{"formula": "GaIrNi", "sg": "C2/m, no. 12", "xc": "r2SCAN", "Ir local moment [Bohr magnetons]": 0.13}
{"formula": "Al2Pd8Mn", "sg": "C2/m, no. 12", "xc": "r2SCAN", "average Bader volume of Mn [Å3]": 11.2, "average Bader volume of Pd [Å3]": 17.3, "average Bader volume of Al [Å3]": 6.0}
{"formula": "ZnBaAs2", "sg": "I4/mmm, no. 139", "xc": "r²SCAN+rVV10", "average Bader volume of Ba [Å3]": 26.5, "average Bader volume of Zn [Å3]": 14.2, "average Bader volume of As [Å3]": 28.8}
{"formula": "Gd2C3N6", "sg": "R-3c, no. 167", "xc": "r2SCAN", "dNN(C–N) [angstrom]": 1.22, "dNN(Gd–N) [angstrom]": 2.37}
{"formula": "GaMnCa2Se5", "sg": "Cmc21, no. 36", "xc": "r2SCAN", "centroid of the occupied Se 4p PDOS (EF = 0) [eV]": -2.65}
{"formula": "Mg2Ni2In", "sg": "Immm", "xc": "r2SCAN", "real part of the relative permittivity at 633 nm": -2.8, "imaginary part of the dielectric function at 633 nm": 15}
{"formula": "CoY4B14", "sg": "P4/mnc, no. 128", "xc": "r2SCAN", "interband ε2 at 0.5 eV": 48, "interband ε2 at 0.75 eV": 39, "interband ε2 at 1 eV": 22, "interband ε2 at 1.25 eV": 22, "interband ε2 at 1.5 eV": 21, "interband ε2 at 2 eV": 13}
{"formula": "Zn3AgF8", "sg": "Cm, no. 8", "xc": "r2SCAN", "average silver spin moment with its induced spin polarisation included [Bohr magnetons]": 1}
{"formula": "AgCaP", "sg": "P21/m, no. 11", "xc": "r²SCAN shifted to the HSE06 gap", "refractive index extrapolated to infinite wavelength": 3.39, "ε∞": 11.5, "RI at 589 nm": 3.88, "optical birefringence (λ → ∞)": 0.116, "birefringence value (Δn) at λ = 589 nm": 0.845, "direct absorption edge (α = 1 μm⁻¹) [eV]": 1.01}
{"formula": "Pt2Pd2Nb", "sg": "C2/m, no. 12", "xc": "r2SCAN", "DOS at EF with SOC [per eV per atom]": 0.68}
{"formula": "WO9Se3", "sg": "Cc, no. 9", "xc": "r²SCAN+rVV10", "valence-band density-of-states effective mass [m_0]": 10, "effective density of states for holes at T = 300 K [cm⁻³]": 8.5e+20, "energy offset between the first and second valence bands [eV]": 0.00}
{"formula": "SnZr2Tl2Se6", "sg": "C2/m, no. 12", "xc": "r²SCAN+rVV10", "electron effective mass at 10° from the a axis [m_0]": 1.4, "conduction-band effective mass at 10° from the normal to the (001) plane [m_0]": 2.5, "conduction-band effective mass along b [m_0]": 2.6}